Simulation summary

Formula; Symmetry; Theory; Result
tetragonal CaCe2N4Th; I4/mmm; r2SCAN meta-GGA; theoretical band gap 0.00 eV
tetragonal Rh2Sb2Sr; P4/nmm; r2SCAN+rVV10; average volume per atom 21.8 Å³ per atom